{"formula": "infinite-layer CaCuO₂", "case": "Cd(Cu), with 6.25% cadmium", "xc": "MS-PBEl", "N(E) within ~0.4 eV of EF [states/eV per atom]": 0.160}
{"formula": "Zn₃S₂Te(112̄0) surface", "sg": "P3m1, trigonal", "case": "4.0 Å thick film", "xc": "HISS", "VBM depth below vacuum [eV]": 6.79}